## CW (P-6m2), argon at an interstitial site, most stable configuration, Ar on the site of a displaced C atom, 6 W and 9 C neighboring Ar, host C left off lattice positions
DFT (r2SCAN) results
shortest Ar-W interatomic distance: 2.36 Å
shortest Ar-C interatomic distance: 2.81 Å
off-centre distance of argon from the closest ideal carbon site (vacated): 0.07 Å